HfNb<sub>2</sub>N [P4/nmm, no. 129]
functional: PBEsol
density of states N(E) averaged over approximately E<sub>F</sub> ± 0.2 eV: 0.773 states/eV per atom

Ca2RuH6 [Fm-3m]
functional: PBEsol
atomic volume: 10.0 A^3/atom

Y<sub>3</sub>ZnAl<sub>3</sub>Si<sub>2</sub> [P-62m, no. 189]
functional: MS-PBEl
density of states N(E) averaged over approximately E<sub>F</sub> ± 0.2 eV: 0.379 states/eV per atom

Y<sub>2</sub>CuNi [P4/mmm, no. 123]
functional: PBEsol
atomic volume: 19.3 A^3/atom